DFT results

formula & system & theory & remark & k$_{L}$ (T = 200 K) [W/m·K] & k$_{L}$ (T = 400 K) [W/m·K] & k$_{L}$ (T = 600 K) [W/m·K] \\
\hline
4H-silicon carbide & Si vacancy, 4H, Si(k) site, q = +2, defect concentration 1×10²⁰ cm⁻³, free-carrier scattering neglected, directionally averaged & r²SCAN + T-matrix and Boltzmann transport & this method missed its lab check on dopants that give free carriers; the defect's scattering is probably a little low; the change in the bonds probably reaches beyond the atoms calculated; rough, as its electronic state depends on the k-points; a lower structure may have been missed; this charge state may not be the stable one; sensitive to a small gap between the defect's levels & 225 & 110 & 78.7 \\